{"formula": "CrCoGe", "sg": "P-62m", "xc": "DFT-LDA", "net magnetic moment μ [Bohr magnetons per atom]": 0.73}
{"formula": "Mo3VS8", "sg": "#187", "case": "at 3 GPa", "xc": "SOGGA11", "D(E) averaged from about 0.4 eV below to about 0.4 eV above EF [states/eV per atom]": 0.212, "spin polarisation near the Fermi level [%]": -3.37, "largest on-site spin moment [μ_B]": 0.293}